{"compound": "Al2 H2 Sr1", "space_group": "P-3m1", "method": "r2SCAN", "shear elastic modulus [GPa]": 39.7, "modulus of elasticity in tension [GPa]": 92.1, "negative ratio of transverse to axial strain": 0.16, "theoretical density [g/cm^3]": 2.82, "hydrostatic bulk modulus [GPa]": 42.1, "universal elastic anisotropy (AU)": 0.57}
{"compound": "Hf1 Ni1 Pd1 Rh1", "space_group": "Pmmm", "method": "r2SCAN", "shear elastic modulus [GPa]": 99.5, "modulus of elasticity in tension [GPa]": 257, "negative ratio of transverse to axial strain": 0.29, "theoretical density [g/cm^3]": 12.7, "hydrostatic bulk modulus [GPa]": 206, "universal elastic anisotropy (AU)": 0.42}
{"compound": "Co4 Mg1 Si6", "space_group": "I-42m", "method": "r2SCAN", "shear elastic modulus [GPa]": 93.6, "modulus of elasticity in tension [GPa]": 237, "negative ratio of transverse to axial strain": 0.26, "theoretical density [g/cm^3]": 4.95, "hydrostatic bulk modulus [GPa]": 167, "universal elastic anisotropy (AU)": 1.1}
{"compound": "N3 Sr2 V1", "space_group": "Cmcm", "method": "r2SCAN", "shear elastic modulus [GPa]": 44.2, "modulus of elasticity in tension [GPa]": 115, "negative ratio of transverse to axial strain": 0.30, "theoretical density [g/cm^3]": 4.40, "hydrostatic bulk modulus [GPa]": 95.1, "universal elastic anisotropy (AU)": 0.60}
{"compound": "Ba3 Ga2 Sn2", "space_group": "Immm", "method": "r2SCAN", "shear elastic modulus [GPa]": 22.5, "modulus of elasticity in tension [GPa]": 55.1, "negative ratio of transverse to axial strain": 0.23, "theoretical density [g/cm^3]": 5.33, "hydrostatic bulk modulus [GPa]": 33.6, "universal elastic anisotropy (AU)": 0.31}
{"compound": "Cl4 Cs1 I3 Mo3", "space_group": "P-31c", "method": "r2SCAN+U+rVV10", "shear elastic modulus [GPa]": 5.9, "modulus of elasticity in tension [GPa]": 15.2, "negative ratio of transverse to axial strain": 0.29, "theoretical density [g/cm^3]": 4.29, "hydrostatic bulk modulus [GPa]": 12.2, "universal elastic anisotropy (AU)": 1.0}
{"compound": "Au3 Ge2 Sb2", "space_group": "C2/m", "method": "r2SCAN", "shear elastic modulus [GPa]": 16.0, "modulus of elasticity in tension [GPa]": 44.9, "negative ratio of transverse to axial strain": 0.40, "theoretical density [g/cm^3]": 10.2, "hydrostatic bulk modulus [GPa]": 70.2, "universal elastic anisotropy (AU)": 0.91}
{"compound": "YRu2GeP", "space_group": "I4mm", "method": "r2SCAN", "shear elastic modulus [GPa]": 93.0, "modulus of elasticity in tension [GPa]": 234, "negative ratio of transverse to axial strain": 0.26, "theoretical density [g/cm^3]": 7.92, "hydrostatic bulk modulus [GPa]": 160, "universal elastic anisotropy (AU)": 0.18}
{"compound": "MnSiTe3", "space_group": "R-3", "method": "r2SCAN+rVV10", "shear elastic modulus [GPa]": 13.8, "modulus of elasticity in tension [GPa]": 35.9, "negative ratio of transverse to axial strain": 0.30, "theoretical density [g/cm^3]": 5.50, "hydrostatic bulk modulus [GPa]": 25.1, "universal elastic anisotropy (AU)": 3.5}
{"compound": "Heusler Ru2TiSn", "method": "r2SCAN", "shear elastic modulus [GPa]": 123, "modulus of elasticity in tension [GPa]": 312, "negative ratio of transverse to axial strain": 0.27, "theoretical density [g/cm^3]": 10, "hydrostatic bulk modulus [GPa]": 225, "universal elastic anisotropy (AU)": 0.00}
{"compound": "perovskite CaRhO3", "method": "r2SCAN", "shear elastic modulus [GPa]": 76.0, "modulus of elasticity in tension [GPa]": 201, "negative ratio of transverse to axial strain": 0.32, "theoretical density [g/cm^3]": 5.63, "hydrostatic bulk modulus [GPa]": 184, "universal elastic anisotropy (AU)": 0.33}
{"compound": "Ca1 Ir1 Pt1 Si2", "space_group": "I-4m2", "method": "r2SCAN", "shear elastic modulus [GPa]": 86.7, "modulus of elasticity in tension [GPa]": 218, "negative ratio of transverse to axial strain": 0.26, "theoretical density [g/cm^3]": 9.58, "hydrostatic bulk modulus [GPa]": 150, "universal elastic anisotropy (AU)": 0.15}